1. monoclinic La2SiO5: r2SCAN+D3(BJ)-ATM formation energy -3.64 eV/atom